Simulation summary

compound; symmetry; system; theory; remark; result
tetragonal TiSnO4; I4_1md, tetragonal; aluminum dopant on a tin site; r²SCAN with HSE06 band edges; -; "zero phonon line (electron capture at charge 0) 2.77 eV; relaxation energy (electron capture at charge 0) 1.07 eV; mean phonon energy (electron capture at charge 0) 57 meV; lower bound on the Huang Rhys factor (electron capture at charge 0) 18.9; classical barrier to nonradiative capture (electron capture at charge 0) 0.67 eV; emission peak if radiative (electron capture at charge 0) 1.70 eV"
monoclinic Si2Se3S; Cm, monoclinic; fluorine dopant on a selenium site, site 2a at 0.12 0 0.35, in the growth that favours it most; r²SCAN+rVV10 with HSE06 band edges; -; formation energy with Fermi level in mid gap 1.71 eV
TmAcWO6; P312; Zr on Ac's site; r²SCAN with HSE06 band edges; further charges may be stable; "unpaired electrons (charge +1) 0.00; unpaired electrons (charge 0) 1"
rhombohedral Ba6SrZr(BO3)6; R-3, rhombohedral; strontium vacancy; r²SCAN with HSE06 band edges; -; "transition level above valence band (-1/-2) 1.76 eV; transition level below conduction band (-1/-2) 4.11 eV"